Calculated properties

Crystal	Symmetry	Method	Result
Os₂OCl₈	C2/m	r2SCAN+rVV10	mean Bader charge on osmium atoms 1.83 e; mean Bader charge on oxygen atoms -0.82 e; mean Bader charge on chlorine atoms -0.35 e
NiLa₂Ge₃	Fmmm	DFT-r2SCAN	EFG V_zz (Ni) 1.00 ×10²¹ V/m²; Ni quadrupolar asymmetry parameter η_Q 0.03; unsigned quadrupole coupling constant (QCC) of Ni 3.92 MHz; max. NQR freq. (Ni) 1.96 MHz
BiGaO3	Pnma	DFT-HSE06	theoretical E_g^dir 4.27 eV; theoretical band gap with SOC 3.28 eV; theoretical smallest same-k valence-to-conduction gap with SOC 3.58 eV
Ca2MgPt2In3	Cm	DFT-r2SCAN	ε_1 at 633 nm -3.5; imaginary part of the relative permittivity at 633 nm 13
Er5Si4	Pnma	DFT-r2SCAN	average interband contribution to Im(ε) in the 800–2500 nm range 19
AgCo₂La₂	Cmmm	DFT-r2SCAN	d ln M/d ln V 0.88; bulk modulus (K) 55.8 GPa
Cs2Li2SiSe4	P-1	r2SCAN+rVV10	effective mass of electrons at an angle of 19° to the crystallographic b axis 0.34 m_0; electron effective mass at 19° from the normal to the ab plane 0.47 m_0; effective electron mass at 11° to the a direction 0.98 m_0
Cd₂CN₂F₂	C2/m	DFT-r2SCAN	formation energy from the elements -1.04 eV per atom